At the SevenNet-0 (machine-learned potential) level, LiZn₂GaS₄ (I-42m) shows a volume of 20.2 Å³/atom.